{"formula": "CuFePt6(111) surface", "sg": "Fm-3m", "xc": "DFT-r2SCAN", "surface energy [J/m²]": 1.75}
{"formula": "F2HO4PZr", "sg": "P2", "xc": "r2SCAN+rVV10", "shear modulus [GPa]": 27, "Young's modulus [GPa]": 68}
{"formula": "F6InSiTl", "sg": "Fm-3m", "xc": "r2SCAN+rVV10", "density [g/cm³]": 5.27}
{"formula": "Bi2O6ZnZr", "sg": "P21/c", "xc": "PET-MAD, harmonic, on a structure that the potential relaxed and DFT didn't", "lowest optical phonon at Γ (negative if imaginary) by a learned potential [cm⁻¹]": 55, "highest phonon at Γ without the LO shift by a learned potential [cm⁻¹]": 721, "lowest phonon among the waves that double the cell (negative if imaginary) by a learned potential [cm⁻¹]": 35, "most imaginary phonon (negative, or 0 if there is none) by a learned potential [cm⁻¹]": 0, "top of the phonon spectrum by a learned potential [cm⁻¹]": 726, "mean phonon frequency by a learned potential [cm⁻¹]": 271}